Task: estimate the HISS result for V_O + NH near the interface of a-SiO2 on a-InGaZnO4 (model no. 2) (depth in a-InGaZnO4 = 1.3 Å, relative to interface 2) (remark: one site in one model; shallow levels aren't counted; the passivant doesn't stay bonded at the defect; the defect moves or rebonds away from this site; includes a wider rearrangement of the stack; a more oxidized form may be more stable).
Answer: stable defect charge at E_F − E_V = 0, with E_V that of a-InGaZnO4 6 e

Task: estimate the r2SCAN meta-GGA result for copper on the gallium site near the interface of a-Al2O3 on a-InGaZnO4 (d = 0.5 Å from interface 2 into a-InGaZnO4, local coordination 5 × O) (remark: one site in one model; shallow levels aren't counted).
Answer: stable defect charge at E_F − E_V = 0, with E_V that of a-InGaZnO4 0.00 e and q at E_F = E_CBM of amorphous InGaZnO4 -1 e